Calculated properties

Task: estimate the HSE12s result for Hg substituting for Zn in Cu2ZnGeSTe3 in Cm (1 in 4).
Answer: density of states within about 0.4 eV of the Fermi energy 0.019 states/eV per atom

Q: What does r²SCAN+SOC give for Ag2Ba4O in P21/m?
A: The density of states within about 0.4 eV of the Fermi energy is 0.717 states/eV per atom.

Task: estimate the DFT-PBEsol result for YAuCuIn in F-43m.
Answer: minimum optical phonon frequency ω_min at the Γ point (imaginary modes negative) 83.57 cm-1

Task: estimate the DFT-PBEsol result for a GaCo4Mn3(100) slab in I4/mmm (7.9 Å film).
Answer: density of states within about 0.2 eV of the Fermi energy 1.019 states/eV per atom, degree of spin polarisation around EF 28.04 % and highest spin magnetic moment among all atomic sites 3.252 Bohr magnetons

Task: estimate the DFT (LDA) result for Hf substituting for Zr in Zr in Fm-3m (1 in 27) (remark: doubtful: it includes the strain energy of another functional's geometry).
Answer: substitutional energy 0.1 eV

Task: estimate the hybrid DFT (HSE06) result for zinc-blende cadmium sulfide in F-43m.
Answer: calculated largest energy gap near the Fermi level 2.176 eV and calculated E_LUMO − E_HOMO 2.176 eV
As measured, it has a band gap of 2.48 eV (cubic).

Q: What does DFT-PBEsol give for a MnSnAgTe3(001) slab in P21/m (9.3 Å film)?
A: The density of states within about 0.2 eV of the Fermi energy is 0.237 states/eV per atom, the degree of spin polarisation around EF is 87.50 % and the highest spin magnetic moment among all atomic sites is 3.866 Bohr magnetons.

Q: What does PET-MAD-S 1.6 (machine-learned potential) give for Sn2Zn2CaBa in P-3m1 (remark: doubtful: it relaxed to a cell whose proportions differ from the given one's by over 8%)?
A: The c44 is 29.11 GPa, the polycrystalline Poisson's ratio ν (Hill average) is 0.208, the isotropic aggregate VP is 3.888 km/s, the polycrystalline shear wave velocity is 2.361 km/s and the Debye temperature from elastic constants is 255.8 K.

Task: estimate the DFT-PBEsol result for a TlCNS(010) slab in Pbcm (10.0 Å film).
Answer: electron affinity χ 3.7 eV

Task: estimate the DFT (r2SCAN) result for a CoNbTi2(110) slab in P4/mmm (8.5 Å film).
Answer: surface energy 2.1 J m⁻²

Task: estimate the DFT-PBEsol result for a PtV8(101) slab in I4/mmm (5.7 Å film).
Answer: surface energy 3.0 J m⁻²

Q: What does vdW-DF3-opt2 give for neutral C at an interstitial site (C_i) in ZnPt2LaSi in P4/nmm (30-atom cell, from the pure elements) (remark: doubtful: it includes the strain energy of another functional's geometry)?
A: The ΔEf is 1.7 eV.

Q: What does hybrid DFT (HSE06) give for Te substituting for Br (site 1 of 3) in NaGaBr4 in Pnma (1 in 16)?
A: The calculated largest energy gap near the Fermi level is 1.820 eV, the calculated E_LUMO − E_HOMO is 1.444 eV, the total magnetization of the cell is 1 Bohr magnetons and the highest spin magnetic moment among all atomic sites is 0.468 Bohr magnetons.

Q: What does optB88-vdW give for a (001) film of ZrTi3Nb3 (about 15 Å thick (on the ordered crystal's own axes), with Sc for the outermost Zr)?
A: The density of states within about 0.2 eV of the Fermi energy is 1.438 states/eV per atom.

Task: estimate the DFT (r2SCAN) result for BaTiPt in P4/nmm.
Answer: density of states within about 0.4 eV of the Fermi energy 1.082 states/eV per atom

Task: estimate the DFT (LDA) result for the (101) surface of Au4Cu in I4/mmm (8.5 Å film).
Answer: E_vac − EF 5.3 eV

Task: estimate the DFT-PBEsol result for a P substitutional (P_B) (7-fold site) in α-boron (1 in 48).
Answer: calculated largest energy gap near the Fermi level 0.780 eV and calculated E_LUMO − E_HOMO 0.780 eV
When undoped B (phase not stated) is measured, the band gap is 1.55 eV (298 K).

Task: estimate the DFT-PBEsol result for an Al2Ru(010) slab in Fddd (8.0 Å film) (remark: doubtful).
Answer: E_vac − EF 4.8 eV

Q: What does DFT (r2SCAN) give for Cs2AgAuCl2F4 in Fmmm?
A: The CBM effective mass is 0.29 m0.

Q: What does DFT (r2SCAN) give for neutral antisite La on the Ag sublattice (La_Ag) in Ag2La4O in I4/mmm (35-atom cell, from the pure elements)?
A: The ΔEf is 1.4 eV.

Q: What does DFT-PBEsol give for Mn2WSi in Fm-3m?
A: The average electron speed at the Fermi level is 2.220 10⁵ m/s, the G_VRH is 142.3 GPa, the Young's modulus (Voigt–Reuss–Hill average) is 368.1 GPa, the c11 is 486.9 GPa, the c12 is 202.6 GPa and the c44 is 142.3 GPa.

Q: What does BLYP give for Ag8Sc in I4/mmm?
A: The enthalpy of formation is -0.1 eV/atom.

Task: estimate the DFT-PBEsol result for a (001)-cut slab of FeAs (iron arsenide) (about 9 Å thick, with P for the outermost As).
Answer: density of states within about 0.2 eV of the Fermi energy 1.070 states/eV per atom, degree of spin polarisation around EF -58.88 % and highest spin magnetic moment among all atomic sites 1.576 Bohr magnetons

Q: What does r²SCAN+D3(BJ) give for Ag2Cs3I in C2/c?
A: The calculated band-gap energy is 1.9 eV.